Computed values

Compound; System; Theory; Remark; Desorption energy of the etching product [eV]
a-AlOF; reaction Al(C2H5)3* → Al vacancy + Al(C2H5)3(g) at a top Al atom (originally bonded to 4 F and 2 O), 1.39 nm² supercell with the surface rebuilt; RPBE//r2SCAN+rVV10; "not checked against measurements; a state may be metastable; one site of one small amorphous model"; 0.07
MgCl2(10-14); reaction Mg(NH3)2* + 2 Cl* → Mg vacancy + MgCl2(NH3)2(g) at a top Mg atom (originally bonded to 5 Cl), 1.56 nm² supercell; RPBE//r2SCAN+rVV10; "not checked against measurements; a state may be metastable"; 1.09
clean NiO(100); reaction Ni(acac)2* + 2 H* (on O) → Ni vacancy holding 2 H + Ni(acac)2(g) at a top Ni atom (originally bonded to 5 O), 1.38 nm² supercell; ωB97M-V//r2SCAN+rVV10; "not checked against measurements; another spin state is close in energy; crowded by its periodic images"; 3.05
(100) crystal plane of beta-phase ZrF4, as a surface; reaction ZrCl2* + 2 F* → Zr vacancy + ZrF2Cl2(g) at a top Zr atom (originally bonded to 6 F), 1.54 nm² supercell; rev-vdW-DF2//r2SCAN+rVV10; not checked against measurements; 2.37